Calculated properties

1. Ga2InAs3 (P3m1), neutral Vac_Ga (site 1 of 4), supercell of 36 atoms: GGA-PBE (remark: doubtful: the moment doesn't fit the electron count, so bands are partly filled on this k-mesh) net spin magnetic moment per cell 0.772 μ_B, highest spin moment of any atom 0.117 μ_B
2. SiGe (P3m1), P_Si (next to 3 Ge and 1 Si), substituted fraction x = 1/12: r²SCAN (remark: doubtful: the moment doesn't fit the electron count, so bands are partly filled on this k-mesh) net spin magnetic moment per cell 0.555 μ_B, highest spin moment of any atom 0.045 μ_B
3. α-quartz SiO2, B_Si, substituted fraction x = 1/9: GGA-PBEsol net spin magnetic moment per cell 1 μ_B, highest spin moment of any atom 0.198 μ_B
4. Mg3Cd3SSe5 (P3m1), P_Se (site 2 of 5), substituted fraction x = 1/20: RPBE (remark: doubtful: the moment doesn't fit the electron count, so bands are partly filled on this k-mesh) net spin magnetic moment per cell 0.555 μ_B, highest spin moment of any atom 0.118 μ_B